First-principles data

* Pd9Al2Sn in P-3m1: r2SCAN (remark: doubtful: the cell and its end members may not have kept one structure) mixing energy relative to Pd3Sn and Pd3Al in the Pm-3m structure 12.27 meV/atom